Computed values

We ran r2SCAN meta-GGA on TiSiC2 (space group No. 156) (ε_biax = -1% in the (0001) plane) and found that its mean atomic volume is 11.6 Å³ per atom.

We ran r2SCAN meta-GGA on Ta3VW2N6 (space group Pmm2) (-1.5% biaxial strain in the (001) plane) and found that its mean atomic volume is 10.1 Å³ per atom.